crystal, space group, case, functional, result
C3H3F3NNaO3S, Pnma, -, r²SCAN+rVV10, high-frequency edge of the phonon DOS 3152 cm^-1; average phonon frequency 750 cm^-1; Debye temperature from the first moment of the phonon density of states 1438 K; width of the widest forbidden frequency range between phonon bands 856 cm^-1; ZPVE 139.4 meV/atom; isochoric specific heat capacity (298 K) 1.00 J g⁻¹ K⁻¹
SrMg2ZnF8, Cmmm, -, DFT (r2SCAN), high-frequency dielectric constant 2.08; ionic contribution to the dielectric constant 7.44; refractive index n 1.44; optical anisotropy Δn 0.024; optical reflectivity at photon energies below E_g 0.033; electronic polarisability 9.85 Å³ per formula unit
BaPb2BrF5, P4/nmm, -, DFT (r2SCAN), high-frequency edge of the phonon DOS 392 cm^-1; highest zone-center longitudinal optical phonon frequency 382 cm^-1; average phonon frequency 166 cm^-1; Debye temperature from the first moment of the phonon density of states 318 K; width of the widest forbidden frequency range between phonon bands 0 cm^-1; ZPVE 30.8 meV/atom
SrZrTeO6, P312, for T = 600 K, DFT (r2SCAN), a-axis lattice thermal conductivity of a single 100 nm grain 2.6 W/(m·K); κ_L ∥ b (within one 100 nm grain) 2.6 W/(m·K); intragrain lattice thermal conductivity along c for a grain size of 100 nm 1.5 W/(m·K)
GaCr4Se8, F-43m, -, DFT (r2SCAN), magnetization M 0.85 μ_B/atom
Sr2Zn(OH)6, P21/c, -, DFT (r2SCAN), "dω/dP of the highest-frequency phonon -8.0 cm-1/GPa; Gruneisen parameter of the highest phonon mode -0.13; lowest mode Grüneisen parameter γ_i, excluding modes below 50 cm-1 -0.23; bulk modulus (K) 60 GPa"
sarcopside-type iron(II) phosphate, -, for T = 600 K, r²SCAN+U, size of cubic forces relative to harmonic forces in per cent for classical thermal motion 20; percentage of the inverse lifetime of heat-carrying phonons due to four-phonon collisions 15; coherence contribution to lattice thermal conductivity in percent 24
Ag2Si2O5, Pbcn, -, r²SCAN + spin-orbit coupling, "undoped a-axis Seebeck coefficient at 900 K -840 μV/K; intrinsic Seebeck coefficient along the b axis at 900 K -669 μV/K; c-axis Seebeck coefficient α_c (undoped, T = 900 K) -897 μV/K"